Calculated properties

Ir in #225, freestanding 1.09-nm-thick (110)-oriented thin film, 8 layers of atoms, upper face decorated with ordered fluorine adatoms (9.5 nm⁻²), J ∥ [1$\bar{1}$0], T = 300 K / r2SCAN (remark: not checked against measurements; magnetic here, unlike the bulk, perhaps spuriously; functionals differ widely on its moments) / ballistic conductance per width: 17.8 G₀/nm / ballistic conductance per cross-sectional area: 1.27 ×10¹⁵ S/m² / ratio to the bulk's ballistic conductance per area: 0.633 / ratio to the bulk's conductivity (at the same constant relaxation time): 0.459 / share of the ballistic conductance in the majority spin channel: 52 %
Rh in Fm-3m, free-standing 0.76 nm thick (100) film, 4 atomic layers, with 6.9 N atoms/nm² adsorbed in an ordered layer on the top face, 300 K, current along [001] / RPBE on rescaled r²SCAN geometries (remark: not checked against measurements) / ballistic conductance per width (Fermi level shifted by -0.2 eV): 14.1 G₀/nm / ballistic conductance per width (Fermi level shifted by -0.1 eV): 15.2 G₀/nm / ballistic conductance per width (Fermi level shifted by +0.1 eV): 12.4 G₀/nm / ballistic conductance per width (Fermi level shifted by +0.2 eV): 13.3 G₀/nm
NiAl in Pm-3m, free-standing 1.29 nm thick (100) film, 9 atomic layers, both faces Al-terminated, with 6.1 F atoms/nm² adsorbed in an ordered layer on the top face, 300 K, current along [010] / RPBE on rescaled r²SCAN geometries (remark: not checked against measurements) / ballistic conductance per width: 16.1 G₀/nm / ballistic conductance per cross-sectional area: 0.951 ×10¹⁵ S/m² / ratio to the bulk's ballistic conductance per area: 0.985 / ratio to the bulk's conductivity (at the same constant relaxation time): 0.887 / ratio to the clean film's ballistic conductance (along the same crystal direction): 0.995